Within r2SCAN, La3Mg4Ga4 (space group Immm, #71) is found to have a density of states at the Fermi level of 0.32 per eV per atom.

Ca2LaMn4AmO12 (space group Pm, #6) was studied in r2SCAN+U, where its density of states at the Fermi level equals 0.24 per eV per atom.

Within r2SCAN, Sc4BiSb2Se (space group P2/m) is found to have a density of states at the Fermi level of 0.30 per eV per atom.

Cu6Ga (space group R-3) was studied in r2SCAN, where its density of states at the Fermi level equals 0.31 per eV per atom.